DFT results

## amorphous Ga2O3, Ga atom (bonded to 5 O at 1.83 to 2.25 Å), defect-free, quenched sample 5
r²SCAN with semicore states results
remark: such values missed their lab check; a learned potential made the glass
quadrupole coupling C_Q of ⁷¹Ga: -22.3 MHz

## a-InGaO (In:Ga = 1:5), Ga atom (with a share of the trapped electrons; neighbours O at 1.91, 1.94, 2.09 and 2.25 Å; nearest metal Ga at 2.65 Å; 1.48 Å from the defect) at an O vacancy (charge 0; the missing O was bonded to 3 Ga; nearest metals Ga at 1.5 Å, Ga at 1.6 Å, Ga at 2.1 Å, Ga at 3.3 Å and Ga at 3.4 Å)
HSE06 on r²SCAN geometries results
remark: such values missed their lab check; a learned potential made the glass; the sign means little, as η is near 1
quadrupole coupling C_Q of ⁷¹Ga: -14.9 MHz
field-gradient asymmetry η: 0.93

## a-GaZnO (Ga:Zn = 5:1), Ga atom (bonded to 4 O; 3.34 Å from the defect) at an O vacancy holding two H (charge 0; as two H on metals; the missing O was bonded to 2 Ga and 1 Zn; nearest metals Ga at 1.7 Å, Ga at 1.9 Å, Zn at 2.0 Å, Ga at 3.0 Å and Ga at 3.2 Å)
LAK on r²SCAN geometries results
remark: such values missed their lab check; a learned potential made the glass
quadrupole coupling C_Q of ⁷¹Ga: 22.9 MHz

## a-GaZnO (Ga:Zn = 2:1), Ga atom (neighbours O at 1.78, 1.87, 1.87 and 1.94 Å; nearest metal Zn at 2.83 Å; 1.91 Å from the defect) at an O vacancy (charge +2; the missing O was bonded to 3 Ga; nearest metals Ga at 1.7 Å, Ga at 1.9 Å, Ga at 2.5 Å, Ga at 3.3 Å and Zn at 3.3 Å)
LAK on r²SCAN geometries results
remark: such values missed their lab check; a learned potential made the glass; includes a lasting rearrangement of the glass
quadrupole coupling C_Q of ⁷¹Ga: 13.4 MHz
field-gradient asymmetry η: 0.72

## a-InGaO (In:Ga = 1:2), Ga atom (bonded to 5 O at 1.83 to 2.21 Å), pristine, quenched model 8
r²SCAN with semicore states results
remark: such values missed their lab check; a learned potential made the glass
quadrupole coupling C_Q of ⁷¹Ga: 20.7 MHz

## a-GaZnO (Ga:Zn = 1:1), Ga atom (bonded to 4 O at 1.83 to 1.91 Å), pristine, quenched model 5
LAK on r²SCAN geometries results
remark: such values missed their lab check; a learned potential made the glass
quadrupole coupling C_Q of ⁷¹Ga: 16.9 MHz

## amorphous In-Ga oxide (In:Ga = 1:1), Ga atom (bonded to 4 O; 2.98 Å from the defect) at an O vacancy with one H 4.3 Å away (charge -1; as H on metal; the missing O was bonded to 1 In and 2 Ga; the metals nearest to the vacant site are Ga at 1.6 Å, Ga at 1.7 Å, In at 1.8 Å, Ga at 2.7 Å and Ga at 4.2 Å)
DFT-r2SCAN results
remark: such values missed their lab check; a learned potential made the glass; metals trap two of the electrons, and in HSE06 such forms are almost never as stable as charge +1
quadrupole coupling C_Q of ⁷¹Ga: -11.9 MHz
field-gradient asymmetry η: 0.32

## amorphous In-Ga-Zn-O (In:Ga:Zn = 2:3:1), Ga atom (bonded to 4 O at 1.78 to 1.86 Å), pristine, quenched model 8
r²SCAN with semicore states results
remark: such values missed their lab check; a learned potential made the glass
quadrupole coupling C_Q of ⁷¹Ga: 21.2 MHz